{"formula": "CH3C(O)CHC(CH2)O adsorbed on Co(0001)", "xc": "RPBE//rev-vdW-DF2", "remark": "the same calculation in rev-vdW-DF2 missed its lab check", "formation energy relative to CH4(g), H2O(g) and H2(g) [eV]": 7.28}
{"formula": "interstitial O2 in amorphous InGaZnO_x (In:Ga:Zn = 3:1:1)", "case": "Fermi level at the CBM, referenced to gas-phase O2", "xc": "r²SCAN", "remark": "a learned potential made the glass; not checked against measurements, and a related check on crystals missed; without dispersion", "SD of E_f over sites next to voids (q = 0) [eV]": 0.27, "SD of E_f over sites next to voids (q = -1) [eV]": 0.32, "SD of E_f over sites next to voids (q = -2) [eV]": 0.29}
{"formula": "gaseous PH2Et⁺", "case": "doublet, cation of: ethylphosphine", "xc": "ωB97X-D3(BJ)", "Hirshfeld charge on P [e]": 0.53, "Hirshfeld charge q per single-atom H ligand on the central P [e]": 0.09, "Hirshfeld charge on the ethyl group [e]": 0.28, "P Hirshfeld spin population": 0.79, "Hirshfeld spin population ρ_spin of each single-atom H substituent on the central P": 0.04, "Hirshfeld spin population summed over the atoms of the ethyl ligand": 0.14}
{"formula": "amorphous SiO2 slab bearing 4.1 OH per square nanometer of surface", "case": "band of the skeletal bend at N bonded to two C and Si (mixed with the skeletal bend at Si bonded to two C, N and O; one mode per cell) at the reacting site after the step O-H* + SiMe3(NMe2) → O-SiMe2(NMe2)* + CH4, slab model with a cell area of 1.5 nm²", "xc": "PBEsol", "remark": "not checked against measurements; one small patch, and a learned potential made the glass; the product may have lower forms; less sure, as it couples to atoms that were held", "integrated IR absorption intensity per cell, polarised along the surface normal [km/mol]": 14}
{"formula": "freestanding (111)-oriented monoclinic HfO2 (P21/c) thin film with a thickness of 5 cation layers", "case": "2 H2O adsorbed on each surface per 49 Å² cell", "xc": "r²SCAN on r²SCAN+rVV10 geometries", "remark": "not checked against measurements; sensitive to the arrangement of H", "absolute vacuum-level difference between the two surfaces [eV]": 0.00}
{"formula": "CuAl2", "sg": "I4/mcm", "case": "Al on Cu's site", "xc": "PBEsol + defect scattering theory", "remark": "not checked against measurements", "direction-averaged residual resistivity per atomic percent in the dilute limit [μΩ cm per at.%]": 1.25}
{"formula": "amorphous In-Ga-Zn-O (In:Ga:Zn = 4:1:1)", "case": "O atom (bonded to 3 In and 1 Zn at 2.01 to 2.41 Å), pristine, quenched model 1", "xc": "LAK on r²SCAN geometries", "remark": "such values missed their lab check; a learned potential made the glass", "C_Q (e²qQ/h) of ¹⁷O [MHz]": 1.40}
{"formula": "chlorine substituting for oxygen in amorphous indium gallium zinc oxide (In:Ga:Zn = 1:1:4)", "case": "original O-site coordination: 1 Ga + 2 Zn at 1.82, 1.90 and 1.94 Å, respectively", "xc": "HSE06", "remark": "a learned potential made the glass; not checked against measurements; one site in one model", "energy change on filling the oxygen vacancy from ½Cl2 (charge 0 before and +1 after, Fermi level at the conduction band edge, negative if favourable) [eV]": -1.95, "energy change on filling the oxygen vacancy from ½Cl2 (charge +2 before and +1 after, Fermi level at the conduction band edge, negative if favourable) [eV]": -2.58}
{"formula": "TaSi2", "sg": "P6_222, hexagonal", "case": "Mo interstitial migration", "xc": "optB86b-vdW on r²SCAN geometries", "remark": "not checked against measurements", "Em (3D) [eV]": 1.16, "transition-state solution energy of Mo, highest saddle, vs. elemental bulk Mo [eV]": 5.96}
{"formula": "amorphous In-Ga-Zn-O (In:Ga:Zn = 2:2:1)", "case": "O atom (bonded to 1 In, 2 Ga and 1 Zn; 2.36 Å from the defect) at interstitial H (charge +1; as a hydroxyl; nearest metals Ga at 2.4 Å, Zn at 2.5 Å, Ga at 2.5 Å, Ga at 2.8 Å and In at 2.9 Å)", "xc": "r²SCAN", "remark": "such values missed their lab check; a learned potential made the glass; includes a lasting rearrangement of the glass", "C_Q (e²qQ/h) of ¹⁷O [MHz]": 3.91, "quadrupolar asymmetry parameter ηQ": 0.70}
{"formula": "gas-phase reaction Ti(NMe2)3(OiPr) → Ti(NMe2)3(OH) + propene", "xc": "r²SCAN-D4//PBE0-D3(BJ)", "remark": "not checked against measurements", "298 K reaction enthalpy [kJ/mol]": 75.7}
{"formula": "dissociative electron capture by gaseous AlH2(NH3) to give AlH(NH3) + H⁻", "xc": "B2GP-PLYP-D3(BJ)//ωB97X-D3(BJ)", "remark": "not checked against measurements", "thermochemical threshold at 0 K [eV]": 1.99}
{"formula": "freestanding (-111)-oriented monoclinic ZrO2 (P21/c) thin film with a thickness of 2 cation layers", "case": "4 H2O adsorbed on each surface per 44 Å² cell", "xc": "r²SCAN+rVV10", "remark": "not checked against measurements", "average bond length of 3-fold coordinated surface O [angstrom]": 2.13, "average Bader charge of 3-fold coordinated surface O [e]": -1.32, "average bond length of 4-fold coordinated surface O [angstrom]": 2.19, "average Bader charge of 4-fold coordinated surface O [e]": -1.35, "⟨dM–OH⟩ for 1-coordinate surface OH [angstrom]": 2.17, "mean Bader charge qB of surface OH ligands bound to 1 metal centre [e]": -0.69}
{"formula": "an N dangling bond (backed by two Si) near the interface of nitrided SiO2 on Si0.75Ge0.25(110) strained to Si", "case": "0.3 Å into the amorphous SiO2 from interface 2, total charge 0, reaction: N• + H2 → N-H + H", "xc": "HISS", "remark": "one path at one site in one model; the released atom ends up bonded, not free; not checked against measurements", "reverse barrier [eV]": 1.64}
{"formula": "extra Rh atom in fluorosilicate glass (SiOF) with 7% F", "case": "in the -1 charge state, mean over the most stable site of each cell", "xc": "r²SCAN", "remark": "the glass is a bond-switching model", "Bader charge on the Rh atom [e]": -0.53, "net spin moment [μB]": 0}
{"formula": "pair of neutral Sc and Re atoms in vacuum", "case": "unrestricted formalism, lowest electronic state obtained", "xc": "scalar-relativistic ωB97M-V", "remark": "unlike r2SCAN's", "net number of unpaired electrons at 0.3 Å": 0.00}